{"formula": "amorphous SiO2 with 4.1 OH per nm²", "case": "etch step (*O)2Si(OH)2 + HF(g) → (*O)SiF(OH)2 + *OH (HF breaking the Si-O back bond; once the site has reacted with 1 H2O), at the Si that starts bonded to O at 1.61, O at 1.63, O at 1.63 and O at 1.63 Å, whose 1.63 Å bond breaks, 1.45 nm² cell", "xc": "RPBE//r2SCAN+rVV10", "remark": "r2SCAN+rVV10 missed its lab check on barriers; one patch of a glass that a learned potential made; one site of one small amorphous model; the surface is metastable, as it has a lower form", "activation barrier (from the adsorbed state) [eV]": 1.42, "transition-state energy (relative to the separated reactants) [eV]": 1.15, "reverse barrier [eV]": 1.47}